Computed values

According to r2SCAN, an O atom (bonded to 3 Ga; 3.82 Å from the defect) at interstitial H (charge +1; as a hydroxyl; nearest metals Ga at 2.5 Å, Ga at 2.5 Å, Zn at 2.9 Å, In at 3.0 Å and In at 4.0 Å) in non-crystalline In–Ga–Zn oxide with [In]:[Ga]:[Zn] = 1:2:1 (remark: not checked against measurements; a learned potential made the glass; includes a lasting rearrangement of the glass; without the cell's charged background, about 0.2 eV higher per unit of positive charge; with the core hole its sign may differ) has an O 1s binding energy shift in the initial-state approximation, relative to the O mean in the pristine film of 0.74 eV and an initial-state O 1s core-level shift (CLS) from the same atom's binding energy in the pristine structure of 0.08 eV.

According to r2SCAN+rVV10, a surface S atom (bonded to 3 Zn, and to Zn of the adsorbate; 2.0 Å below the adsorbate-free surface's top heavy atom) beside the adsorbed product of the step S-H* + ZnEt2 → S-ZnEt* + C2H6 on sphalerite-type ZnS(110) with one H₂S for each top-layer Zn, one third of them dissociated into SH and H (surface concentration Γ = 0.82 nm⁻²) (remark: the surface is metastable, as it has a lower form; the product may have lower forms) has a length of the shortest sulfur–zinc bond of 2.30 Å, a longest S-Zn bond distance of 2.31 Å and a length of the S-Zn bond to the adsorbed species of 2.39 Å.

At the ωB97M-V/SMD//B3LYP-D4 level, the intermediate in the aqueous cleavage of the Si-O bond of Si(OH)3-OB(OH)3⁻ (a cluster model of borosilicate glass) by H2PO4⁻ (3 further explicit waters, etchant at 1 mol/L, associative path; at this point: adduct) (remark: continuum solvation is poor at so high a charge) shows a Si–O(leaving group) Wiberg bond index of 0.30, a q_IAO(central Si) of 1.87 e and a leaving O atom charge (IAO) of -0.74 e.

According to harmonic transition-state theory on r2SCAN+rVV10//rev-vdW-DF2, the surface reaction AlI₂* + CuCl* → AlClI₂* + Cu* on an Al/Cu-terminated θ-CuAl₂(101) slab (remark: the same calculation in rev-vdW-DF2 missed its lab check on barriers; the saddle is only one stage's, and another may be higher; DFT didn't follow the whole path) has a log10(kf/s⁻¹) at 200 °C, per site at unit coverages of 11.9, a log10(kf/s⁻¹) at 300 °C, per site at unit coverages of 12.0, a log10(kf/s⁻¹) at 400 °C, per site at unit coverages of 12.1 and a base-10 logarithm of the per-site reverse rate constant in s⁻¹ at 300 °C and unit coverages of 9.5.